formula & space group & case & functional & remark & result & expt. \\
\hline
tetragonal RuCo₂Al₃ & P4/mmm, #123 & - & DFT (PBEsol) & - & density of states within about 0.4 eV of the Fermi level 0.519 states/eV per atom & - \\
monoclinic Cs₂CaCd₂S₄ & C2/m, #12 & (010) surface, 4.2 Å film & r²SCAN+D3(BJ) & - & ionization energy 4.43 eV & - \\
PtCuAl & P-3m1 & neutral Cu vacancy (site 2 of 2), 36-atom cell, from the pure elements & DFT (r2SCAN) & doubtful & formation energy 0.00 eV & - \\
Bi2Ti4O11 & C2/m & Zr substituting for Ti (site 2 of 2), 1 in 8 & DFT (PBEsol) & - & calculated widest gap near the Fermi level 2.201 eV; calculated gap between filled and empty levels 2.201 eV & undoped Bi2Ti4O11 (monoclinic, C2/c): optical gap = 3.24 eV (powder, UV-Vis diffuse reflectance) \\
rhombohedral Zr₂GaN & R3m, #160 & neutral vacant N site, 28-atom cell & DFT (PBEsol) & - & density of states within about 0.4 eV of the Fermi level 0.545 states/eV per atom & - \\
rhombohedral BaSrZnAl & R3m, #160 & - & DFT (PBEsol) & without LO-TO splitting & highest zone-center phonon 251 cm⁻¹ & - \\
monoclinic Ta₅Mo₂ & C2/m, #12 & (001) surface, 7.2 Å film & DFT (PBEsol) & - & surface energy 3.27 J/m² & - \\
monoclinic MgPb₄Se₅ & C2/m, #12 & (110) surface, 12.0 Å film & DFT (PBEsol) & - & electron affinity 3.60 eV & - \\
monoclinic Au₃Sn₂Bi₂ & C2/m, #12 & - & DFT (PBEsol) & - & density of states within about 0.4 eV of the Fermi level 0.400 states/eV per atom; shear modulus (Hill average) 17.48 GPa; Young's modulus (Hill average) 48.40 GPa; Poisson's ratio (Hill average) 0.385 & - \\
monoclinic NbSnS₂Se₂ & C2/m, #12 & 2D sheet, 2 layers & rev-vdW-DF2 & - & cleavage energy 0.34 J/m² & - \\
ZrNbNiP & P21/m & (010) surface, 3.6 Å film & DFT (PBEsol) & - & work function 3.56 eV & - \\
B2 IrAl & - & Ga-on-Ir substitution, 1 in 16 & MS-B86bl & - & density of states within about 0.4 eV of the Fermi level 0.311 states/eV per atom & - \\